formula, space group, case, functional, remark, paramagnetic DMFT electronic thermal conductivity at 600 K [W/(m K)]
Co4ZrSc5, #123, "double counting: fixed, bands: r2scan, kelvin: 600", r2SCAN+DMFT at 600 K with a fixed double counting, with mostly assumed scattering, 19.9